{"compound": "ScInN2(001) slab", "space_group": "I41/amd", "system": "film thickness 4.5 Å", "method": "DFT-PBEsol", "E_vac − E_CBM [eV]": 3.80}
{"compound": "LaYAl2O6", "space_group": "P4/mmm", "method": "DFT-PBE", "crystal density [g/cm³]": 5.889, "mean nearest-neighbor separation [angstrom]": 2.034, "average distance d_avg from La to the 12 nearest atoms [angstrom]": 2.677, "average distance d_avg from Y to the 12 nearest atoms [angstrom]": 2.644}